GaAl4As2Sb3 (space group R3m) by DFT-HSE06 => calculated max. energy gap near EF 0.923 eV, calculated highest occupied to lowest unoccupied eigenvalue gap 0.923 eV
MgGdAg (space group P-62m), (10-10) surface, 13.2 Å film by DFT-PBEsol (remark: not the ground state) => density of states within about 0.2 eV of the Fermi energy 1.862 states/eV per atom, spin polarisation near the Fermi level -41.92 %